Computed values

With HSE, we obtain for a sulfur atom occupying an oxygen lattice site (SO) in HfZrO₄ in #4 (an ordered alloy, on the 2a site with 2 Zr + 1 Hf + 1 O neighbours at a mean 2.21 Å) (remark: a further charge may be stable; a charge may not be stable) a highest stable charge q of 6 e. Calculations on an interstitial copper atom (Cuᵢ) in Al₈SbAs₇ in #216 (an ordered alloy) with HSE (remark: a lower state may be missing; this method missed its lab check) yield a highest stable charge q of 1 e and a lowest thermodynamically stable charge state of 0.00 e. Calculations on interstitial Li in gamma-InSe in R3m with DD-RSH-CAM (remark: a lower state may be missing; this method missed its lab check) yield a highest stable charge q of 1 e and a lowest thermodynamically stable charge state of 0.00 e. With HSE, we obtain for a cadmium atom occupying a niobium lattice site (CdNb) in B-Nb₂O₅ a highest stable charge q of 3 e and a lowest thermodynamically stable charge state of -3 e. With r2SCAN with HSE06 band edges, we obtain for K on the Zn site in ordered Mg<sub>0.125</sub>Zn<sub>0.875</sub>Se in F-43m (ordered alloy, Wyckoff position 4b, coordinated by 4 Se at an average distance of 2.47 Å) (remark: a further charge may be stable; this method missed its lab check) a highest stable charge q of 0.00 e and a lowest thermodynamically stable charge state of -1 e. Calculations on Pd on Cd's site in Mg3CdTe4 in P-43m (an ordered alloy) with DD-RSH-CAM yield a highest stable charge q of 1 e and a lowest thermodynamically stable charge state of -2 e. Calculations on Sn on Se's site in cristobalite-like GeSe2 in I-42d with DD-RSH-CAM (remark: a charge may not be stable; a further charge may be stable) yield a highest stable charge q of 4 e. With DD-RSH-CAM, we obtain for a scandium atom occupying a boron lattice site (ScB) in BN in #216 a highest stable charge q of 1 e and a lowest thermodynamically stable charge state of 0.00 e. Calculations on an interstitial molybdenum atom (Moᵢ) in rutile TiO₂ with r2SCAN with HSE06 band edges (remark: a lower state may be missing; a further charge may be stable) yield a highest stable charge q of 6 e and a lowest thermodynamically stable charge state of 0.00 e. With HSE, we obtain for Ta on Mg's site in MgZn3Se4 in P-43m (an ordered alloy) (remark: a further charge may be stable) a highest stable charge q of 3 e and a lowest thermodynamically stable charge state of 0.00 e. With r2SCAN with HSE06 band edges, we obtain for Zr on Zn's site in Zn4SeS3 in P-43m (an ordered alloy) a highest stable charge q of 2 e and a lowest thermodynamically stable charge state of 0.00 e.